First-principles data

When the reaction As-Se + HF → As-F + H-Se of one molecule with one As-Se bond in amorphous As2Se3 network (one representative site, d(As–Se) = 2.4 Å, ∠As–Se–As = 100°, attacked As bound to 3 Se, leaving Se to 2 As) is calculated with r2SCAN on r2SCAN+rVV10 geometries (remark: not checked against measurements; a learned potential made the glass), the energy of the pre-reaction complex relative to the gas-phase molecule and the bare glass is -0.26 eV.

We ran HSE06+D3(BJ) on interstitial O near the interface of amorphous HfO2 on monolayer MoS2 (0.2 Å into the monolayer MoS2 from interface 2, bonded to 1 Hf + 1 S at charge 0, bonded to 1 H + 2 Hf at charge -2) (remark: one site in one model; a metastable level; this method missed its lab check) and found that its ε(0/-1) − E_VBM (monolayer MoS2) is 2.11 eV, its trap depth ε(0/-1) below the monolayer MoS2 CBM is 0.01 eV, its 0/-1 trap level above the valence band edge of amorphous HfO2 is 3.02 eV and its E_C − E_t (0/-1, a-HfO2) is 2.53 eV.

When an In atom (bonded to 6 O; 3.40 Å from the defect) at interstitial H (charge -1; as H on metal; nearest metals Ga at 1.6 Å, In at 2.0 Å, In at 3.1 Å, In at 3.3 Å and In at 3.4 Å) in amorphous In-Ga-Zn oxide (In:Ga:Zn = 4:1:1) is calculated with r2SCAN meta-GGA (remark: not checked against measurements; a learned potential made the glass; usually not the lowest form at this charge; includes a lasting rearrangement of the glass; without the cell's charged background, about 0.2 eV higher per unit of positive charge; with the core hole its sign may differ), the initial-state chemical shift of the In 1s binding energy from its mean in the defect-free film is -0.21 eV and the In 1s binding energy shift without final-state effects, relative to the same atom in the absence of the defect is 0.00 eV.

We ran HSE06-D3(BJ) on r2SCAN+rVV10 geometries on monolayer ZrSSe on monolayer HfSe2, Se-Zr-S from the bottom, in the stacking halfway between AbC AcB and AbC BaC (stacking written from the bottom layer up, anion sites capitalized, lattice mismatch fully accommodated by strain) (remark: not checked against measurements) and found that its potential step ΔV (upper minus lower vacuum) is 44.2 mV.

We ran r2SCAN on r2SCAN+rVV10 geometries on adsorbed atomic S on O-precovered Ru(0001) (0.25 ML, hcp sites, 2×2) (adsorbed at an areal density of 0.99/nm²) and found that its electron work function (EWF) with adsorbate is 5.25 eV.

When a C atom (in a molecule with no bond to the surface; bonded to H, 2 C and Ru; one of 10 alike) of intact adsorbed RuCp2 on a-InGaZnO4 functionalized with OH at 6.9 groups/nm² (adsorbed at an areal density of 0.86/nm²) is calculated with HSE06 ΔSCF on r2SCAN+rVV10 geometries (remark: not checked against measurements; one small patch, and a learned potential made the glass; the surface is metastable, as it has a lower form), the core-level C 1s binding-energy shift (relative to C bonded to H, 2 C and Ru in gaseous RuCp2) is -0.46 eV.

When the complex formed by a N-on-O substitution and an Al-on-Mg substitution (NO–AlMg) in MgO (charge +1, spin 1/2, about C2v symmetry, nucleus: Mg with 5 O at 2.05 to 2.13 Å and 1 N at 2.16 Å, 2.16 Å from the atom with the most spin, mean of 4 alike) is calculated with HSE06 hybrid DFT (remark: the isotropic part lacks core polarization), the magnesium-25 hyperfine interaction along the principal axis of weakest coupling is 0.28 MHz, the ²⁵Mg A-tensor eigenvalue ranked second by absolute value is 0.30 MHz and the largest-magnitude principal value of the ²⁵Mg hyperfine tensor is -2.91 MHz.

We ran RPBE//rev-vdW-DF2 on Hf(NH3)Br4* dissociation into HfBr4* and NH3* on the Hf/N-terminated HfN(100) surface (remark: this method puts whole depositions too far uphill) and found that its surface reaction energy ΔE, each adsorbate in its own cell is 0.12 eV.